Crystal & Symmetry & Case & Method & Remark & r²SCAN adsorption energy difference ΔE_H* − ΔE_S* [eV] \\
\hline
PtPd$_2$B & Pnma, No. 62 & slab: large & r2SCAN & +0.91 eV on another face & 0.56 \\
diplatinum silicide (Pt$_2$Si) & I4/mmm, No. 139 & slab: large & r2SCAN & −0.03 eV on another face & 0.45 \\